* single N-for-O substitution in amorphous-phase InGaZnO4, at an O site originally bonded to Ga at 1.81 Å, Zn at 2.00 Å, In at 2.10 Å: r²SCAN (remark: a learned potential made the glass; not checked against measurements, and a related check on crystals missed; the RPA puts such levels lower in energy; one site in one model) E_CBM - E(+1/-1) 0.59 eV
* a-InGaZnO (In:Ga:Zn = 2:3:1) with one O atom replaced by Cl, at an O site originally bonded to Ga at 1.85 Å, Ga at 2.02 Å, In at 2.09 Å: HISS (remark: a learned potential made the glass; not checked against measurements; one site in one model) E_CBM - E(+1/-1) -1.05 eV
* interstitial molecular O2 in amorphous In-Ga-Zn-O with In:Ga:Zn of 1:3:2, mean over sites beside voids: HISS (remark: a learned potential made the glass; not checked against measurements, and a related check on crystals missed) E_CBM - E(0/-2) 1.15 eV, E_CBM - E(0/-1) 1.25 eV, E_CBM - E(-1/-2) 1.05 eV
* a-InGaZnO (In:Ga:Zn = 3:1:1) with one O atom replaced by Cl, at an O site originally bonded to In at 2.06 Å, In at 2.06 Å, In at 2.17 Å: HSE06 (relaxed in HSE06) (remark: a learned potential made the glass; not checked against measurements; one site in one model; includes a lasting rearrangement of the glass) E_CBM - E(+1/-1) -0.60 eV
* interstitial O in amorphous In-Zn oxide (In:Zn = 2:1), at a site where it rests at charge 0 as a peroxide ion, with O bonded to In at 2.26 Å, In at 2.31 Å, In at 2.34 Å, and O bonded to In at 2.22 Å, In at 2.33 Å, Zn at 2.47 Å: HISS (remark: a learned potential made the glass; not checked against measurements, and a related check on crystals missed; one site in one model) E_CBM - E(0/-2) 1.07 eV, E(0/-2) - E_VBM 1.79 eV
* substitutional N on the O site in amorphous Ga-Zn-O (Ga:Zn = 2:1), at an O site originally bonded to Ga at 1.94 Å, Zn at 1.97 Å, Zn at 1.98 Å, Ga at 2.13 Å: HSE06 (relaxed in HSE06) (remark: a learned potential made the glass; not checked against measurements, and a related check on crystals missed; the RPA puts such levels lower in energy; one site in one model) E_CBM - E(+1/-1) 1.92 eV
* interstitial molecular O2 in amorphous In-Ga-Zn-O with In:Ga:Zn of 5:1:3, at a site beside a void where it rests at charge -1 as a superoxide ion, with O bonded to In at 2.46 Å, and O bonded to Zn at 2.09 Å, Zn at 2.16 Å: HSE06 (remark: a learned potential made the glass; not checked against measurements, and a related check on crystals missed; one site in one model) E_CBM - E(-1/-2) 0.20 eV
* interstitial O in amorphous In-Ga oxide (In:Ga = 1:5), at a site where it rests at charge 0 as a peroxide ion, with O bonded to Ga at 1.95 Å, Ga at 1.98 Å, and O bonded to Ga at 1.92 Å, In at 2.58 Å: HSE06 (remark: a learned potential made the glass; not checked against measurements, and a related check on crystals missed; a single hole may be bound too weakly; one site in one model) E_CBM - E(0/-1) 1.38 eV, E_CBM - E(-1/-2) 1.74 eV, E(0/-1) - E_VBM 1.76 eV, E(-1/-2) - E_VBM 1.40 eV